Calculated properties

crystal  symmetry  case  method  remark  result
CoMgLi2F6  R3, rhombohedral  zinc replacing lithium (ZnLi) (6-fold site), 1 in 8  r²SCAN  -  total magnetic moment per cell 11 μ_B; largest local magnetic moment (spin contribution) 2.592 μ_B
selenium dioxide  Pmc21, orthorhombic  antimony replacing selenium (SbSe) (site 2 of 2), 1 in 8  LDA  -  total magnetic moment per cell 1 μ_B; largest local magnetic moment (spin contribution) 0.357 μ_B
alpha-cobalt dicyanamide  -  selenium replacing nitrogen (SeN) (next to 1 C), 1 in 24  r2SCAN+rVV10  doubtful: the cells may be in different spin or electronic states, so their differences needn't come from the stated change  total magnetic moment per cell 7 μ_B; largest local magnetic moment (spin contribution) 2.506 μ_B
strontium hexafluorotitanate  Fm-3m, cubic  vanadium replacing titanium, 1 in 4  r²SCAN  -  total magnetic moment per cell 1 μ_B; largest local magnetic moment (spin contribution) 0.998 μ_B
silica  R-3, rhombohedral  gallium replacing silicon (GaSi), 1 in 12  mBEEF  -  total magnetic moment per cell 1 μ_B; largest local magnetic moment (spin contribution) 0.445 μ_B
TlCrO2Cl2  Pmm2  Co substituting for Cr, 1 in 4  BEEF-vdW  -  total magnetic moment per cell 11 μ_B; largest local magnetic moment (spin contribution) 2.717 μ_B
WLuO4Cl  P-1, triclinic  tellurium replacing chlorine (TeCl), 1 in 4  r²SCAN  -  total magnetic moment per cell 0.999 μ_B; largest local magnetic moment (spin contribution) 0.473 μ_B
CoI3  C2/m, monoclinic  tellurium replacing iodine (TeI) (site 1 of 2), 1 in 24  LDA  -  total magnetic moment per cell 1 μ_B; largest local magnetic moment (spin contribution) 0.179 μ_B
2H-SnS2  P-3m1  V substituting for Sn, 1 in 9  rev-vdW-DF2  doubtful  total magnetic moment per cell 0.998 μ_B
GaAl3As4  R3m  Pb substituting for Al (site 4 of 6), 1 in 18  PBEsol  doubtful  total magnetic moment per cell 0.248 μ_B; largest local magnetic moment (spin contribution) 0.029 μ_B
CsRbAg2ZrTe4  P2  Bi substituting for Te (site 1 of 2), 1 in 16  mTASK  -  total magnetic moment per cell 0.990 μ_B; largest local magnetic moment (spin contribution) 0.364 μ_B
ordered Sn0.25Si0.75O2  C2, monoclinic  neutral vacant silicon site (VSi) (site 1 of 2), 24-atom cell  PBEsol  -  total magnetic moment per cell 4 μ_B; largest local magnetic moment (spin contribution) 0.755 μ_B
AuNa3O2  P42/mnm, tetragonal  manganese replacing gold (MnAu), 1 in 8  PBEsol  -  total magnetic moment per cell 4 μ_B; largest local magnetic moment (spin contribution) 3.298 μ_B
magnesium boron nitride  P4/mmm, tetragonal  neutral vacant magnesium site (VMg) (5-fold site), 56-atom cell  r²SCAN  -  total magnetic moment per cell 2 μ_B; largest local magnetic moment (spin contribution) 0.390 μ_B
Al4In3As5Sb2  Cm, monoclinic  lead replacing indium (PbIn) (site 2 of 3), 1 in 9  PBEsol  doubtful  total magnetic moment per cell 0.374 μ_B; largest local magnetic moment (spin contribution) 0.045 μ_B
Cd4Mg3S6Se  Cm, monoclinic  neutral vacant cadmium site (VCd) (site 4 of 4), 28-atom cell  vdW-DF2  doubtful: the moment doesn't fit the electron count, so bands are partly filled on this k-mesh  total magnetic moment per cell 1.471 μ_B; largest local magnetic moment (spin contribution) 0.277 μ_B